{"formula": "CoRh2Se4", "sg": "C2/m, monoclinic", "xc": "r2SCAN meta-GGA", "density of states within about 0.2 eV of the Fermi level [states/eV per atom]": 0.272, "spin polarisation near the Fermi level [%]": -27.55, "largest spin moment on one atom [μB]": 2.246}
{"formula": "ZrNi2Si2", "sg": "I4/mmm, tetragonal", "case": "applied [100]–[001] shear of +4.5%", "xc": "HSE06 hybrid DFT", "density of states within about 0.2 eV of the Fermi level [states/eV per atom]": 0.374}